First-principles data

r²SCAN+rVV10 run on unsupported (111) nanosheet comprising 5 cationic layers of m-HfO2 (P21/c), per face and per 49 Å² cell: 1 O exchanged, each for 2 F (remark: the same calculation in HSE06 missed its lab check; the k-mesh can miss a band edge) finished: bulk-referenced ionization potential (average of the two surfaces) = 8.04 eV
one-shot HSE06 on r²SCAN+rVV10 orbitals and geometries run on Pca2_1 ZrO2 (111) slab in vacuum (6 cation layers), bulk P ∥ c, 1×2 cell, 2 × [OH⁻(ads) on the +P face, H⁺(ads) on the −P face] per 92 Å² cell (remark: not checked against measurements; sensitive to the arrangement of H; the k-mesh can miss a band edge) finished: ionization energy at the positive polar face = 7.24 eV, ionisation potential at the negatively polarised face = 6.98 eV, electron affinity of the positive polar surface = 1.84 eV, χ (P⁻ surface) = 1.58 eV, computed Eg (counting any surface states) = 5.40 eV
HSE06 on r²SCAN+rVV10 geometries run on Pca2_1 Hf0.5Zr0.5O2 (100) slab in vacuum (8 cation layers), P ∥ c, alternating Hf/Zr planes, 2 H2O(ads)/26 Å² on each face (remark: not checked against measurements; sensitive to the arrangement of H; the k-mesh can miss a band edge) finished: ionization energy at the positive polar face = 6.76 eV, ionisation potential at the negatively polarised face = 7.20 eV, electron affinity of the positive polar surface = 1.18 eV, χ (P⁻ surface) = 1.63 eV, computed Eg (counting any surface states) = 5.57 eV